| Formula | Space group | Case | Method | Remark | Result |
|---|---|---|---|---|---|
| ZrTi₃Co₂Ge₂ | Pm | - | DFT (PBEsol) | - | density of states N(E) averaged over approximately EF ± 0.2 eV 0.893 states/eV per atom |
| Ba₂RuZnN | P4/mmm | - | r²SCAN+SOC | - | density of states N(E) averaged over approximately EF ± 0.2 eV 0.525 states/eV per atom |
| Al₄N₂AsSb | P3m1 | - | DFT-LDA | - | density of states N(E) averaged over approximately EF ± 0.2 eV 0.271 states/eV per atom |
| CaZn | Pm-3m | - | HSE12s | - | density of states N(E) averaged over approximately EF ± 0.2 eV 0.522 states/eV per atom; Fermi-surface average of vF 9.015 10⁵ m/s |
| TiNi₅Cu₂ | I4/mmm | +0.8% isotropic strain within the (001) plane | r²SCAN+rVV10 | doubtful: the average over energy may be far from the value at the Fermi level itself, and can even change the other way | density of states N(E) averaged over approximately EF ± 0.2 eV 0.673 states/eV per atom |
| Hf₂Ni₃Si₄ | P-3m1 | - | r2SCAN meta-GGA | - | density of states N(E) averaged over approximately EF ± 0.2 eV 0.320 states/eV per atom |
| Hf4Ti2SiGe3 | Amm2 | - | DFT (PBEsol) | - | density of states N(E) averaged over approximately EF ± 0.2 eV 0.856 states/eV per atom |
| Nb | Im-3m | -3% uniaxial strain along [001], other dimensions held | DFT (PBEsol) | - | density of states N(E) averaged over approximately EF ± 0.2 eV 1.480 states/eV per atom; Fermi-surface average of vF 5.703 10⁵ m/s; strain energy 13.27 meV per atom; tension-positive uniaxial stress -8.279 GPa |
| Co₂Pd₂Ni₃ | Cm | under +4.5% shear between [010] and [100] | HSE06 hybrid DFT | doubtful: the cells may be in different spin or electronic states, so their differences needn't come from the stated change | density of states N(E) averaged over approximately EF ± 0.2 eV 0.309 states/eV per atom; electron spin polarization in an energy window around EF -31.93 %; maximum site-projected spin moment 2.308 μB |
| Ni2In-type Cu₂In | - | - | r2SCAN meta-GGA | - | density of states N(E) averaged over approximately EF ± 0.2 eV 0.164 states/eV per atom |
| VCr7 | I4/mmm | at 4 GPa | MN15-L | - | density of states N(E) averaged over approximately EF ± 0.2 eV 0.531 states/eV per atom |
| Ti₃Co₂Cu₂ | I4/mmm | pressurized to 12 GPa | DFT (PBEsol) | doubtful | density of states N(E) averaged over approximately EF ± 0.2 eV 0.804 states/eV per atom; maximum site-projected spin moment 0.001 μB |
| Mn₂Fe₅Pd₃ | P2/m | - | rev-vdW-DF2 | doubtful | density of states N(E) averaged over approximately EF ± 0.2 eV 0.977 states/eV per atom; electron spin polarization in an energy window around EF -4.14 %; maximum site-projected spin moment 2.764 μB |
| Sr₂Pt₄Si₃ | I-4m2 | - | DFT-LDA | - | density of states N(E) averaged over approximately EF ± 0.2 eV 0.595 states/eV per atom |
| MnGaSbS | R3m | - | DFT-LDA | not the ground state | density of states N(E) averaged over approximately EF ± 0.2 eV 0.242 states/eV per atom; Fermi-surface average of vF 2.098 10⁵ m/s; electron spin polarization in an energy window around EF -58.42 %; maximum site-projected spin moment 4.246 μB |
| Hg2InBi5 | Cm | - | DFT-LDA | doubtful: it relaxed to a cell whose proportions differ from the given one's by over 8% | density of states N(E) averaged over approximately EF ± 0.2 eV 0.490 states/eV per atom |